According to r2SCANh, Fr3Cs3H2Br4 (space group C2/m) has a theoretical smallest valence-to-conduction band gap at the same k-point of 3.772 eV. At the optB86b-vdW level, B5P2AsBi2 (space group C2, No. 5) shows a theoretical smallest valence-to-conduction band gap at the same k-point of 1.471 eV. According to HSE06, CsRbAu2Br2F4 (space group Cm, No. 8) has a theoretical smallest valence-to-conduction band gap at the same k-point of 2.344 eV. At the LDA (VWN) level, ordered Ge0.625Si0.375 (space group Cm, No. 8) shows a theoretical smallest valence-to-conduction band gap at the same k-point of 0.511 eV. At the optPBE-vdW level, Ba4Tl3InSb4 (space group Cm) shows a theoretical smallest valence-to-conduction band gap at the same k-point of 1.022 eV. According to HSE06, InAl5Sb6 (space group R3, No. 146) has a theoretical smallest valence-to-conduction band gap at the same k-point of 1.455 eV. At the HSE06 level, CsScHgBr6 (space group P312, No. 149) (pressure: 1 GPa) shows a theoretical smallest valence-to-conduction band gap at the same k-point of 3.193 eV. At the HISS level, Cu2ZnSnSeTe3 (space group Cm, No. 8) (remark: doubtful) shows a theoretical smallest valence-to-conduction band gap at the same k-point of 0.959 eV.